DFT (PBEsol) predicts that GdSb in Fm-3m (remark: doubtful) has a density of states within about 0.2 eV of the Fermi level of 0.150 states/eV per atom and a spin polarisation near the Fermi level of 16.11 %.
SevenNet-l3i5 (machine-learned potential) gives a (0 1 0)-oriented HfNa2O4Zn surface in C2/m (6.3 Å film) a surface energy of 1.2 J/m2.
DFT (LDA) gives a (0 1 0)-oriented GeSi surface in Cm (7.9 Å film, hydrogen-capped) an electron affinity of 3.3 eV.
DFT (PBE) gives a (010) film of NbWMo (about 9 Å thick (on the ordered crystal's own axes), with Ta for the outermost Mo) a density of states within about 0.2 eV of the Fermi level of 0.856 states/eV per atom.